Calculated properties

Compound, Space group, Case, Theory, Remark, Net moment [μB/atom], experimental value
CuAl2-type Fe2B (101) surface, -, film 4.8 angstroms in thickness, PBEsol, -, 1.40, -
α-TiCl3, R-3, "sheet, 2 layers", optB88-vdW, -, 0.25, -
Fe6LiGe4 (0001) surface, #166, film 6.4 angstroms in thickness, PBEsol, doubtful, 1.04, -
Ni2Mo2Fe, #12, -, PBE, not the ground state, 0.40, -
scacchite (MnCl2), #166, -, HSE06, not the ground state, 1.67, -
NiLiO2, #12, -, PBEsol, -, 0.25, -
MoN, -, "(11-20) film, approximately 9 Å thick, with Ti on the outermost Mo sites", PBEsol, -, 0.09, -
Fe3Co, Immm, "(010) surface, 7.9 Å film", PBEsol, -, 2.38, -
NiGa2S4, P-3m1, "sheet, 1 layer", PBE+D3(BJ), not the ground state, 0.29, -
YMnAl, -, "(100) film, about 10 Å thick (on the ordered crystal's own axes), with Ga for the outermost Al", r2SCAN, -, 1.21, -
NiFe, C2/m, "(100) surface, 8.3 Å film", r2SCAN, -, 1.82, -
Cu3Co (110) surface, #47, film 8.1 angstroms in thickness, PBEsol, -, 0.41, -
VO2, -, "(100) film, about 11 Å thick, with Se for the outermost O", vdW-DF-cx, -, 0.33, -
hcp Co, -, -, LDA, -, 1.55, saturation moment per atom 1.7 μB (0 K)
NiCo2Cl5Br, #8, -, r²SCAN0, -, 0.89, -
MnCdBrCl3, -, sheet, PBEsol, -, 0.83, -
face-centered cubic Ni (111) surface, -, film 8.0 angstroms in thickness, LDA, -, 0.66, -
CsCl-type FeCo (110) surface, -, film 5.9 angstroms in thickness, vdW-DF, -, 2.28, -
Co2MnSi, -, "(110) film, around 8 Å in thickness", optB86b-vdW, -, 1.09, -
CsCl-type PdMn (110) surface, -, film 17.4 angstroms in thickness, PBEsol, not the ground state, 2.22, -
MnGe (001) surface, #198, film 7.1 angstroms in thickness, PBEsol, -, 1.23, -
VZrSe4 (010) surface, #7, film 12.6 angstroms in thickness, PBEsol, -, 0.17, -
Ni3VTe8, #12, -, HSE06, -, 0.20, -
NiRuErSi2 (100) surface, #119, film 4.0 angstroms in thickness, PBE, -, 0.51, -
VPtSi (10-10) surface, #194, film 14.6 angstroms in thickness, PBEsol, -, 0.00, -
AlFe3, -, "(110) film, around 8 Å in thickness", PBEsol, -, 1.67, -
CdCoIrSi, #99, -, PBEsol, -, 0.05, -
MgCu2O3, Pmmn, -, PBE+D3(BJ), doubtful, 0.00, -
MnYSi (100) surface, #129, film 5.8 angstroms in thickness, PBEsol, -, 0.53, -
MnCaSi (100) surface, #129, film 7.9 angstroms in thickness, LDA, -, 0.66, -
VHfSe4, #10, "sheet, 2-layer slab", PBE+D3(BJ), -, 0.19, -
CoRuSi2 (001) surface, #4, film 13.7 angstroms in thickness, r2SCAN, -, 0.16, -